Computed values

r²SCAN run on AlGa3S2Se4 (Cm) finished: direction-averaged optical dielectric constant = 4.933, long-wavelength refractive index n∞ averaged over polarisation directions = 2.221